According to PBEsol (partly with r2SCAN force constants) + T-matrix and Boltzmann transport, the point defect Mg(B) in cubic BAs (F4̄3m) (charge state -1, free-carrier scattering neglected, defect concentration 1 × 10²⁰ cm⁻³) (remark: the same calculation in r2SCAN missed its lab check on dopants that give free carriers) has a decrease in the lattice contribution to the thermal conductivity at 300 K of 90 % and an increase in thermal resistivity at 300 K of 7.1 m K/kW. At the HSE06 (partly with r2SCAN force constants) + T-matrix and Boltzmann transport level, a vanadium substitutional on Zn in GaInZnO₄ (R3m) (ordered structure, charge state +3, phonon-carrier scattering neglected, defect concentration 1×10²⁰ cm⁻³, directionally averaged) (remark: the same calculation in r2SCAN missed its lab check on dopants that give free carriers; the defect's scattering is probably a little low; the real, disordered material conducts heat much less well; probably a little high, from the phonon mesh) shows a decrease in the lattice contribution to the thermal conductivity at 300 K of 32 % and an increase in thermal resistivity at 300 K of 18 m K/kW. At the r2SCAN + T-matrix and Boltzmann transport level, the point defect Cl(C) in C (Fd3̄m) (1 × 10^20 defects per cm^3, each with charge -1 and 2 unpaired electrons, no phonon scattering by free carriers) (remark: this method missed its lab check on dopants that give free carriers; leaves out scattering by the defect's spin or reorientation) shows a decrease in the lattice contribution to the thermal conductivity at 300 K of 75 % and an increase in thermal resistivity at 300 K of 1.3 m K/kW. At the PBEsol (partly with r2SCAN force constants) + T-matrix and Boltzmann transport level, the point defect Nᵢ in 3C-SiC (F4̄3m) (neutral charge state, 1 unpaired electron, defect concentration 1 × 10²⁰ cm⁻³) (remark: the same calculation in r2SCAN missed its lab check; leaves out scattering by the defect's spin or reorientation; may not be converged in the phonon mesh; from a small supercell, whose images affect the defect strongly; rough, as its distortion may be an artifact of one k-point) shows a decrease in the lattice contribution to the thermal conductivity at 300 K of 59 % and an increase in thermal resistivity at 300 K of 3.0 m K/kW. At the HSE06 (partly with r2SCAN force constants) + T-matrix and Boltzmann transport level, the point defect Cr(B) in c-BN (1 × 10^20 defects per cm^3, each with charge +1 and 2 unpaired electrons, no phonon scattering by free carriers) (remark: the same calculation in r2SCAN missed its lab check on dopants that give free carriers; the defect's scattering is probably a little low; leaves out scattering by the defect's spin or reorientation; from a small supercell, whose images affect the defect strongly) shows a decrease in the lattice contribution to the thermal conductivity at 300 K of 58 % and an increase in thermal resistivity at 300 K of 1.5 m K/kW. At the HSE06 (partly with r2SCAN force constants) + T-matrix and Boltzmann transport level, the point defect Si(Ga) in cubic GaAs (charge state +1, free-carrier scattering neglected, defect concentration 1 × 10²⁰ cm⁻³) (remark: the same calculation in r2SCAN missed its lab check on dopants that give free carriers; the defect's scattering is probably a little low) shows a decrease in the lattice contribution to the thermal conductivity at 300 K of 19 % and an increase in thermal resistivity at 300 K of 4.9 m K/kW. At the PBEsol (partly with r2SCAN force constants) + T-matrix and Boltzmann transport level, the point defect Sr(Al) in wurtzite AlN (P6₃mc) (charge state -1, free-carrier scattering neglected, defect concentration 1 × 10²⁰ cm⁻³, directionally averaged) (remark: the same calculation in r2SCAN missed its lab check on dopants that give free carriers; the defect's scattering is probably a little low) shows a decrease in the lattice contribution to the thermal conductivity at 300 K of 66 % and an increase in thermal resistivity at 300 K of 6.2 m K/kW. According to HSE06 (partly with r2SCAN force constants) + T-matrix and Boltzmann transport, the point defect H(O) in β-Ga₂O₃ (C2/m) (3-coordinated O site next to two Ga_tet, net charge +1, [defect] = 1x10^20 cm^-3, free-carrier scattering not included, orientational average) (remark: the same calculation in r2SCAN missed its lab check on dopants that give free carriers; the defect's scattering is probably a little low; probably a little high, from the phonon mesh) has a decrease in the lattice contribution to the thermal conductivity at 300 K of 8.2 % and an increase in thermal resistivity at 300 K of 5.5 m K/kW. According to r2SCAN + T-matrix and Boltzmann transport, the point defect C(Hf) in monoclinic HfO₂ (P2₁/c) (charge state -4, off-site C (interstitial–vacancy-like), free-carrier scattering neglected, defect concentration 1×10²⁰ cm⁻³, directionally averaged) (remark: this method missed its lab check on dopants that give free carriers; the defect's scattering is probably a little low; the host's anharmonic force constants fit less well than usual) has a decrease in the lattice contribution to the thermal conductivity at 300 K of 35 % and an increase in thermal resistivity at 300 K of 41 m K/kW. At the PBEsol (partly with r2SCAN force constants) + T-matrix and Boltzmann transport level, the point defect P(Ge) in zinc-blende GeSi (F4̄3m) (ordered approximant, net defect charge +1 e, 1×10²⁶ defects/m³, e-ph scattering omitted) (remark: the same calculation in r2SCAN missed its lab check on dopants that give free carriers; the real, disordered material conducts heat much less well) shows a decrease in the lattice contribution to the thermal conductivity at 300 K of 27 % and an increase in thermal resistivity at 300 K of 3.4 m K/kW. According to r2SCAN + T-matrix and Boltzmann transport, the point defect H(N) in wurtzite GaN (uncharged, H shifted off its lattice site, akin to an interstitial next to a vacancy, 1E20 defects per cm³, mean over directions) (remark: this method missed its lab check) has a decrease in the lattice contribution to the thermal conductivity at 300 K of 66 % and an increase in thermal resistivity at 300 K of 8.2 m K/kW. At the HSE06 (partly with r2SCAN force constants) + T-matrix and Boltzmann transport level, S on P's site in zinc-blende InP (F-43m) (charge +1, no free-carrier scattering, 1e20 defects/cm³) (remark: the same calculation in r2SCAN missed its lab check on dopants that give free carriers; the defect's scattering is probably a little low) shows a decrease in the lattice contribution to the thermal conductivity at 300 K of 30 % and an increase in thermal resistivity at 300 K of 5.9 m K/kW.